elementary step *AlI → *Al + *I on Mo(321)
functional: rev-vdW-DF2
remark: this method puts whole depositions too far uphill
ΔE$_{rxn}$ (species adsorbed separately): -0.37 eV

the reaction Ru(cymene)* + O* → Ru(cyclo[C(C(CH3)2)CHCHC(CH3)CHCH])* + OH* on Ru(10-11), cymene: p-cymene
functional: RPBE//rev-vdW-DF2
remark: this method puts whole depositions too far uphill
ΔE$_{rxn}$ (species adsorbed separately): 0.78 eV